Task: estimate the DFT (PBEsol) result for the polar Pca2₁ phase of Hf0.5Zr0.5O2 with 12.5 cat.% Sn (fully relaxed, one Hf14Zr14Sn4O64 special quasirandom structure (SQS), single-domain, x_1 along the long axis and x_3 along P, with P referenced to fluorite) (remark: not checked against measurements).
Answer: d33 -3.6 pm/V, d31 -7.6 pm/V, d32 -1.6 pm/V, d15 -5.1 pm/V, d24 5.9 pm/V and clamped-film piezoelectric coefficient d33,f along c -5.73 pm/V

Q: What does r2SCAN+rVV10 give for SiMe3(NMe2) adsorbed on bare α-MoO3(010) (adsorbed as the whole molecule, 0.77 per square nanometre) (remark: the gap nearly closes, so it's sensitive to the cell and method; at best metastable, as a reacted form is lower in r2SCAN+rVV10)?
A: The slab deformation energy is 0.06 eV, the ΔE_def of the adsorbate is 0.11 eV, the interaction energy of the strained adsorbate and surface in the distortion/interaction analysis is -0.91 eV and the nonlocal correlation contribution to the adsorption energy (dispersion) is -0.38 eV.

Q: What does r2SCAN+rVV10 give for an antipolar Pbca Hf0.5Zr0.5O2 (011) slab in vacuum (5 cation layers) (indexed with a = 10.0 Å, b = 5.2 Å, c = 5.1 Å, alternating Hf/Zr layers, no adsorbates) (remark: not checked against measurements; it may have no barrier to the lower form; only metastable)?
A: The mean Bader charge of the cations in cation layer 1 from the higher-vacuum-level face is 2.58 e, the mean Bader charge of the cations in cation layer 2 from the higher-vacuum-level face is 2.65 e, the mean Bader charge of the cations in cation layer 3 from the higher-vacuum-level face is 2.67 e, the mean Bader charge of the cations in cation layer 4 from the higher-vacuum-level face is 2.65 e and the mean Bader charge of the cations in cation layer 5 from the higher-vacuum-level face is 2.57 e.

Q: What does r2SCAN+rVV10 give for HfI4 adsorbed on a full inhibitor layer of 3-hexyne (bound by hexyne → C6H9* + ½ H2; 3.4 per nm²) on bare W(110) (1.48 nm² cell)?
A: The shortest distance from the molecule's I to an inhibitor's H is 3.15 Å, the precursor Hf height above the top non-hydrogen atom of the undisturbed layer is 3.2 Å and the q_Bader of the adsorbed molecule is 0.03 e.

Q: What does transition-state theory on HSE06-D3(BJ)//r2SCAN+rVV10 give for the reaction AsH3(g) + CH3* → AsH2* + CH4(g) (exchange with a surface group; the molecule's H atom bonds to the surface group's C atom, and the rest of the molecule stays on the surface) at a surface In atom on otherwise clean mixed-dimer InP(001)-(2×4) surface (neighbouring P site occupied by H, cell area 2.77 nm²) (remark: not checked against measurements)?
A: The log10 of the rate in s⁻¹ per unoccupied site for gas-phase reactant at 1 Torr crossing the barrier at 400 °C is -4.8, the log10 of the rate in s⁻¹ per unoccupied site for gas-phase reactant at 1 Torr crossing the barrier at 550 °C is -3.5, the log10 of the rate in s⁻¹ per unoccupied site for gas-phase reactant at 1 Torr crossing the barrier at 700 °C is -2.6, the log10 of the surface reaction rate constant in s⁻¹, starting from the adsorbed state, at 400 °C is 2.1, the log10 of the surface reaction rate constant in s⁻¹, starting from the adsorbed state, at 550 °C is 3.8 and the log10 of the surface reaction rate constant in s⁻¹, starting from the adsorbed state, at 700 °C is 4.9.

Q: What does LAK on r2SCAN geometries give for bulk Ge (Fd-3m) containing Sb_Ge defects at a site fraction of 1.85% (8.1×10²⁰ cm⁻³) (regularly spaced neutral dopants, constrained to the pristine r2SCAN cell, no SO coupling, CBM assigned to the L point) (remark: the same calculation in HSE06 missed its lab check)?
A: The optical bandgap increase with EF raised rigidly in the undoped host bands to give the same electron count is 0.397 eV, the rigid-band electron optical effective mass of the undoped host at equal carrier density is 0.188 m₀ and the ħω_p (unscreened, undoped host in the RBA, equal electron density) is 2.44 eV.

Task: estimate the B3LYP-D4/C-PCM result for the transition state in the aqueous cleavage of the Si-Si bond of Si(SiH3)(OH)2-SiH3 (a cluster model of silicon) by acid hydrolysis with H3O⁺ (3 further explicit waters, etchant at 1 mol/L, direct path with no adduct; at this point: Si-O forms, Si-Si breaks and 3 H transfers).
Answer: Si–Si(leaving group) distance 3.294 Å, absolute value of the imaginary frequency 99 cm^-1, interatomic distance r(Si-O) for the developing bond 1.692 Å and ∠(forming bond, bond to LG) 174 degrees

Task: estimate the r2SCAN meta-GGA result for the fcc Ir(111) / C40 NbSi2(0001) junction (listed from the bottom up, matched at 3:1 surface cells, strained by up to 0.9%, close-packed rows parallel) (remark: an idealized interface).
Answer: areal Bader charge density of the bottom Ir -8.1 e/nm² and upper-NbSi2 net Bader charge per unit area 8.1 e/nm²

Task: estimate the HSE06 ΔSCF result for a Si atom (bonded to 1 H at 1.73 Å and 4 Si at 2.33 to 2.52 Å; bonded to the added H; 7.4 Å into the Si from the Si/SiO2 interface at the channel's upper face) at interstitial H (charge -1; 7.4 Å into the Si from the Si/SiO2 interface at the channel's lower face) in a stack of HfO2-on-SiO2 dielectric stack on the (001) surface of silicon (remark: atoms' shifts narrowly missed their lab check; one small model of the interface; the frozen core made Si's shifts 12% too large in test molecules).
Answer: BE(Si 2p) − mean BE(Si 2p inside defect-free Si) -0.44 eV

Task: estimate the RPBE result for interstitial C at the metastable form of the coincidence interface of C54 TiSi2(001) with N-terminated TiN(111) (1 solute atom/1.38 nm², supercell matching 7:19 surface cells, rotation θ = 4.2°, ε(TiN) = -3.1%, -3.6%, with a < b < c) (remark: not checked against measurements; an idealized interface, with no sites tried inside the TiN; the clean interface may be only metastable).
Answer: E_seg at the most stable site, relative to a bulk TiSi2 interstitial site (negative = bound) -2.00 eV

Task: estimate the harmonic transition-state theory on r2SCAN+rVV10//rev-vdW-DF2 result for the reaction CH3NH2* → CH3NH* + H* on Co(0001) (remark: the same calculation in rev-vdW-DF2 missed its lab check on barriers).
Answer: log10 k_fwd (s⁻¹) at 200 °C 2.9, log10 k_fwd (s⁻¹) at 300 °C 4.7, log10 k_fwd (s⁻¹) at 400 °C 5.9, lg(k_rev/s⁻¹) at 300 °C, site-normalised, unit coverages 2.5 and base-10 logarithm of the reactive sticking coefficient at 300 °C -2.3

Q: What does rev-vdW-DF2 give for Rh(111) with adsorbed RhF4?
A: The change in zero-point vibrational energy (ZPVE) upon adsorption is 0 eV, the adsorbate net charge from Bader charge analysis is -1.29 e, the adsorption-induced work function change at a coverage of one adsorbate per 1.01 nm² is 0.46 eV and the highest harmonic wavenumber of the adsorbate is 434 cm^-1.